| formula | space group | system | theory | calculated Eg [eV] |
|---|---|---|---|---|
| CsRb2MgBr5 | Immm | +0.75% biaxial strain in the (100) plane | DD-r2SCANH+SOC | 6.79 |